{"formula": "BiMnO3", "sg": "Pnma", "xc": "r2SCAN+U", "mean atomic spin moment of manganese including its induced spin density [Bohr magnetons]": 4}
{"formula": "Sr₂FeRhO₆", "sg": "R3̄", "xc": "DFT (r2SCAN)", "mean atomic spin moment of iron including its induced spin density [Bohr magnetons]": 6.95}
{"formula": "RbNaMnCl₄", "sg": "P2₁/m", "xc": "r2SCAN+U+rVV10", "mean atomic spin moment of manganese including its induced spin density [Bohr magnetons]": 5}
{"formula": "Ca2AlRuO6", "sg": "P4/mmm", "xc": "DFT (r2SCAN)", "mean atomic spin moment of ruthenium including its induced spin density [Bohr magnetons]": 2.62}
{"formula": "Ba3RhO6", "sg": "C2/m", "xc": "DFT (r2SCAN)", "mean atomic spin moment of rhodium including its induced spin density [Bohr magnetons]": 3}
{"formula": "Nb₂Mn₃Co", "sg": "R3̄m", "xc": "DFT (r2SCAN)", "remark": "With all its spins parallel, the crystal lies 9.2 meV per spin above this order in r2SCAN, which is far less than in the model. So its spins don't follow the model, and none of these values can be relied on", "mean atomic spin moment of manganese including its induced spin density [Bohr magnetons]": 2.01, "mean atomic spin moment of cobalt including its induced spin density [Bohr magnetons]": 1.4}
{"formula": "Hg₂TcCl₈", "sg": "C2/m", "xc": "r2SCAN+rVV10", "mean atomic spin moment of technetium including its induced spin density [Bohr magnetons]": 3}
{"formula": "BaGdFe₂O₅", "sg": "Pmma", "xc": "DFT (r2SCAN)", "mean atomic spin moment of gadolinium including its induced spin density [Bohr magnetons]": 6.99}
{"formula": "RbGdSeS", "sg": "R3m", "xc": "r2SCAN+rVV10", "mean atomic spin moment of gadolinium including its induced spin density [Bohr magnetons]": 7}
{"formula": "Dy₆CoTe₂", "sg": "P6̄2m", "xc": "DFT (r2SCAN)", "mean atomic spin moment of cobalt including its induced spin density [Bohr magnetons]": 2.09}
{"formula": "PbTcI₆", "sg": "C2/m", "xc": "r2SCAN+rVV10", "mean atomic spin moment of technetium including its induced spin density [Bohr magnetons]": 3}
{"formula": "Bi₂CoTiO₆", "sg": "R3", "xc": "r2SCAN+U", "mean atomic spin moment of cobalt including its induced spin density [Bohr magnetons]": 3}
{"formula": "Ta₂CrCo₃", "sg": "R3̄m", "xc": "DFT (r2SCAN)", "mean atomic spin moment of chromium including its induced spin density [Bohr magnetons]": 1.08, "mean atomic spin moment of cobalt including its induced spin density [Bohr magnetons]": 1.43}
{"formula": "RbKFe₄S₆", "sg": "Amm2", "xc": "DFT (r2SCAN)", "mean atomic spin moment of iron including its induced spin density [Bohr magnetons]": 3.71}
{"formula": "PdScF₆", "sg": "P1̄", "xc": "DFT (r2SCAN)", "mean atomic spin moment of palladium including its induced spin density [Bohr magnetons]": 1}
{"formula": "RbGdBeS₃", "sg": "Cmcm", "xc": "r2SCAN+rVV10", "mean atomic spin moment of gadolinium including its induced spin density [Bohr magnetons]": 7}
{"formula": "Tl₃AgMn₂Cl₉", "sg": "P3̄m1", "xc": "DFT (r2SCAN)", "mean atomic spin moment of manganese including its induced spin density [Bohr magnetons]": 4.49}
{"formula": "EuAsO₂Br", "sg": "P2₁/m", "xc": "r2SCAN+U", "mean atomic spin moment of europium including its induced spin density [Bohr magnetons]": 6.99}
{"formula": "Cs₂MnSnTe₄", "sg": "Fddd", "xc": "r2SCAN+rVV10", "mean atomic spin moment of manganese including its induced spin density [Bohr magnetons]": 5}
{"formula": "EuNi₆S₈", "sg": "R3̄", "xc": "r2SCAN+U", "mean atomic spin moment of europium including its induced spin density [Bohr magnetons]": 5.02}
{"formula": "Y₂MnO₂Se₂", "sg": "P4̄m2", "xc": "DFT (r2SCAN)", "mean atomic spin moment of manganese including its induced spin density [Bohr magnetons]": 5}
{"formula": "Tl₂MgMnF₆", "sg": "Fm3̄m", "xc": "r2SCAN+U", "mean atomic spin moment of manganese including its induced spin density [Bohr magnetons]": 5}
{"formula": "TlZnMoF6", "sg": "Imma", "xc": "r2SCAN+U", "mean atomic spin moment of molybdenum including its induced spin density [Bohr magnetons]": 3}
{"formula": "ZrNbMn", "sg": "I4mm", "xc": "DFT (r2SCAN)", "mean atomic spin moment of manganese including its induced spin density [Bohr magnetons]": 2.44}